When RhAl(110) slab, Al/Rh-terminated, with adsorbed atomic N is calculated with rev-vdW-DF2, the net charge of the adsorbed species by Bader analysis is -1.73 e, the ΔWF on adsorption, 1.01 nm² per adsorbate is -0.03 eV and the top harmonic vibrational frequency of the adsorbed species is 748 cm^-1. We ran r2SCAN+rVV10 on GaEt3 adsorbed on AlN(0001), with NH2 on three in four of the top Al atoms and NH3 on the rest (coverage 1.00 per nm², intact) (remark: the slab has an unscreened polarization field) and found that its net charge of the adsorbed species by Bader partitioning is -0.10 e and its adsorption-induced vacuum level shift is 0.77 eV. We ran rev-vdW-DF2 on CH2CH adsorbed on Al-terminated Al3Ti(110) and found that its net charge of the adsorbed species by Bader analysis is -1.91 e, its ΔWF on adsorption, 1.4 nm² per adsorbate is -0.21 eV and its top harmonic vibrational frequency of the adsorbed species is 2930 cm^-1. We ran rev-vdW-DF2 on Ni(iPr-amd)2 adsorbed on Ni/Si-terminated NiSi(111) precovered with 2.6 H per nm² (1.54 nm² cell, iPr-amd: N,N'-diisopropylacetamidinate) (remark: the surface itself rearranges; the layer rearranges into a higher form than its reference, and a lower one may exist) and found that its net charge of the adsorbed species by Bader analysis is -1.10 e, its ΔΦ (after minus before adsorption) is -1.21 eV and its top harmonic vibrational frequency of the adsorbed species is 3100 cm^-1. We ran r2SCAN+rVV10 on HF adsorbed on fluorinated monoclinic HfO2(-111), with 18.3 F per nm² (coverage 0.76 per nm², intact) (remark: the surface is metastable, as it has a lower form; a bond of the surface opens) and found that its net charge of the adsorbed species by Bader partitioning is 0.00 e and its adsorption-induced vacuum level shift is 0.10 eV. When Al(C2H5)2 adsorbed on Al/Co-terminated CoAl(110) is calculated with rev-vdW-DF2, the net charge of the adsorbed species by Bader analysis is 0.62 e, the ΔWF on adsorption, 0.91 nm² per adsorbate is -0.61 eV and the top harmonic vibrational frequency of the adsorbed species is 2982 cm^-1. We ran r2SCAN+rVV10 on TaCl5 adsorbed on bare InP(110) (coverage 0.68 per nm², intact) and found that its net charge of the adsorbed species by Bader partitioning is -0.31 e and its adsorption-induced vacuum level shift is 0.29 eV. When adsorbed SiCl₂ on bare W(110) (coverage 0.88 per nm², intact) is calculated with r2SCAN+rVV10 (remark: at best metastable, as a reacted form is lower in r2SCAN+rVV10), the net charge of the adsorbed species by Bader partitioning is -0.68 e and the change in surface work function due to the adsorbate is -0.23 eV. When MeCHO adsorbed on β-Si3N4(0001) with 6.0 NH2 and 6.0 NH per nm² (coverage 0.67 per nm², intact) is calculated with r2SCAN+rVV10 (remark: at best metastable, as a reacted form is lower in r2SCAN+rVV10), the net charge of the adsorbed species by Bader partitioning is -0.01 e and the adsorption-induced vacuum level shift is 0.04 eV. When MoF₂ adsorbed on the Mo(110) surface is calculated with rev-vdW-DF2, the net charge of the adsorbed species by Bader analysis is -0.73 e, the ΔWF on adsorption, 1.12 nm² per adsorbate is -0.10 eV and the top harmonic vibrational frequency of the adsorbed species is 502 cm^-1. When BuSH adsorbed on bare TiN(100) (coverage 0.86 per nm², intact) is calculated with r2SCAN+rVV10, the net charge of the adsorbed species by Bader partitioning is -0.04 e and the change in surface work function due to the adsorbate is -0.48 eV. When cyclic CCCH₂CHCCHCHCH₂ adsorbed on the Rh(211) surface is calculated with rev-vdW-DF2, the net charge of the adsorbed species by Bader analysis is -0.62 e, the ΔWF on adsorption, 1.07 nm² per adsorbate is -0.66 eV and the top harmonic vibrational frequency of the adsorbed species is 2976 cm^-1.